crystal	case	functional	remark	core-level Si 2p3/2 binding-energy shift (relative to Si bonded to N and 3 C in gaseous SiMe3(NHSiMe3)) [eV]
Si(100)-(2×1):H,OH with one of each on every dimer and all OH along the same edge of the row	Si atom (in a molecule with no bond to the surface; bonded to N and 3 C; one of 2 alike) of intact adsorbed SiMe3(NHSiMe3), surface coverage 0.85 nm⁻²	PBEsol ΔSCF on r2SCAN+rVV10 geometries	not checked against measurements; the surface is metastable, as it has a lower form	-0.85